Computed values

formula  system  functional  remark  lower limit of log10 of the uptake rate on Co(0001) over that on SiOCH (150 °C)  upper limit of log10 of the uptake rate on Co(0001) over that on SiOCH (150 °C)
bare Co(0001) versus methylated amorphous SiO2 (a model of SiOCH), with 2.8 Si-CH3 and 1.4 OH per nm²  initial uptake of bis(ethylcyclopentadienyl)ruthenium after the inhibitor ethanol (100 Pa; a layer with a one-molecule gap in each cell wherever it stays), precursor at 10 Pa  transition-state theory on r2SCAN+rVV10 (no better than guessing on published processes)  this method missed its lab check on sticking probabilities; first steps on ideal surfaces, not a film's selectivity; one patch of a glass that a learned potential made; the limits are for a further step that takes 1 s or no time; the slab may have a lower form; this approach missed its lab check on selectivity; uptake on Co(0001) is rough; uptake on SiOCH is rough  4.4  8.3